First-principles data

Crystal	Space group	System	Method	Remark	Result
SnPb5S3Se3	Cm	-	PBEsol	-	volume 26.7 Å³/atom
PdTa3	Pm-3n, cubic	-	EAM (force field)	-	bulk modulus 178 GPa
ordered YGa0.75Al0.25	Pmm2, orthorhombic	neutral Y vacancy (next to 2 Al and 5 Ga), 32-atom simulation cell	HSE06	-	density of states within about 0.4 eV of the Fermi level 0.565 states/eV per atom
Cu2O4ScY	P-3m1, trigonal	-	optPBE-vdW	-	calculated smallest direct gap 2.574 eV
CeOsSi3	I4mm, tetragonal	-	HSE06	-	density of states within about 0.4 eV of the Fermi level 0.467 states/eV per atom
Mo2STe3	Pmn21	sheet, 1 layer	PET-OMat-S (machine-learned potential)	doubtful: it includes the strain energy of another functional's geometry	formation energy -0.41 eV/atom
(100) MgS2TeZn2 surface	Imm2, orthorhombic	10.0 Å thick film	PBEsol	-	electron affinity 3.56 eV
Hf3InRh4	R-3m, rhombohedral	neutral O interstitial, supercell size: 32 atoms, reference: pure elements	MACE-MPA-0 (machine-learned potential)	-	formation energy -2.94 eV
LaO3Y	P6/mmm, hexagonal	-	HSE06	-	calculated smallest direct gap 3.165 eV
Ba2BiCaO6	R-3, rhombohedral	-	HSE06	-	density of states within about 0.4 eV of the Fermi level 0.716 states/eV per atom
As2In3P	P-3m1, trigonal	-	r²SCAN	-	density of states within about 0.4 eV of the Fermi level 0.431 states/eV per atom
ordered Sc0.8Al0.2N	I4/m, tetragonal	Cd-on-Sc substitution, sublattice concentration 1/12	LDA	-	calculated widest gap near the Fermi level 0.588 eV; calculated gap between filled and empty levels 0.000 eV
Al4Ge2La2Rh	C2/m, monoclinic	-	r²SCAN	-	density of states within about 0.4 eV of the Fermi level 0.403 states/eV per atom
BiLa2Te	I41/amd, tetragonal	-	WC	-	density of states within about 0.2 eV of the Fermi level 0.457 states/eV per atom
Ag4B2In2PSe7	P1, triclinic	near configuration	PBEsol	-	calculated widest gap near the Fermi level 0.494 eV; calculated gap between filled and empty levels 0.000 eV
AgCu2O4	P-1, triclinic	Cd-on-Cu substitution (site 1 of 2), doped with 12.5% cadmium	LDA	-	density of states within about 0.4 eV of the Fermi level 0.391 states/eV per atom
AgGaMg2S4	I-42m, tetragonal	P-on-S substitution, sublattice concentration 1/16	HSE06	-	calculated widest gap near the Fermi level 1.543 eV; calculated gap between filled and empty levels 1.130 eV; net spin moment of the cell 1 μB; largest spin moment on one atom 0.274 μB
Cd2GeAs4	Pnma	Al substituting for Ge, 1 in 4	r²SCAN	-	substitution energy -0.44 eV
Sn3SiGe	Imma	-	PBEsol	-	density of states within about 0.4 eV of the Fermi level 0.134 states/eV per atom; shear modulus (Hill average) 27.01 GPa; Young's modulus (Hill average) 69.08 GPa; highest zone-centre vibration of the computed cell 326.1 cm⁻¹; energy of mixing from Sn3Si2 and Sn3Ge2 in the Imma structure 4.262 meV/atom; Poisson's ratio (Hill average) 0.279
Ge3Ni4Y2Zn	C222, orthorhombic	Al-on-Ni substitution (site 2 of 3), sublattice concentration 1/12	HSE06	-	substitution energy -0.10 eV
Ti2WCr3	P4/mmm	-	r²SCAN	-	lattice constant a 3.041 Å; lattice constant c 9.260 Å; density 8.448 g/cm³; mean distance to the nearest neighbour 2.635 Å; mean distance from W to its 8 nearest neighbours 2.602 Å
MgAu8Al2	C2/m	-	PBEsol	-	shortest distance between two atoms 2.644 Å
TlFeS2	C2/m	neutral Fe vacancy, 32-atom cell	r²SCAN	-	spin polarisation near the Fermi level 87.57 %; net spin moment of the cell 20 μB; largest spin moment on one atom 2.925 μB
Cu3Ge4InSr2	P-4m2, tetragonal	Hg-on-In substitution, sublattice concentration 1/4	PBEsol	-	density of states within about 0.4 eV of the Fermi level 0.324 states/eV per atom
Ba2SnTe3	P-3m1, trigonal	-	HSE06	-	calculated widest gap near the Fermi level 1.912 eV; calculated gap between filled and empty levels 1.912 eV
Ag2CuSe4Sn	I-42m, tetragonal	-	SevenNet-l3i5 (machine-learned potential)	-	bulk modulus 49 GPa
Cd8O4SSeTe2	Pm, monoclinic	-	r²SCAN	-	volume 22.2 Å³/atom
Cd2Hg2ZnSe2S3	Cm	-	PBEsol+D3	-	calculated band gap 0.22 eV
(010) Ca5O6Zn surface	C2/m, monoclinic	5.0 Å thick film	r2SCAN+D3(BJ)	-	surface energy 1.93 J/m2
As8GeSi2SnZn4	P1, triclinic	-	PET-OMat-S (machine-learned potential)	-	bulk modulus 57 GPa
Cu2Ga3La	P6/mmm, hexagonal	neutral Cu on the Ga site, supercell size: 36 atoms, reference: pure elements	PET-MAD-S 1.6 (machine-learned potential)	-	formation energy 0.15 eV
C2GaGeTa4	P-6m2, hexagonal	-	PBEsol	-	lowest optical phonon at the zone centre (negative if imaginary) 69.75 cm⁻¹